formula & system & theory & remark & Δγ$_{GB}$ (specific resistance change from the clean GB) [fΩ m²] & specific resistance [fΩ m²] & electron reflection coefficient R (mean) [%] & Landauer conductance per unit cross-sectional area [×10¹⁵ S/m²] \\
\hline
Ta at the Σ3 (112)[1-10] symmetric tilt grain boundary (coherent twin) in bcc W & substituting for W, 1.36 solute atoms per nm² & PBEsol + Landauer transport & the same calculation in r2SCAN missed its lab check on pure metals' clean boundaries; the solute hardly binds there; the solute's site lies off the boundary plane; may not be converged & 0.034 & 0.998 & 47.9 & 0.4801 \\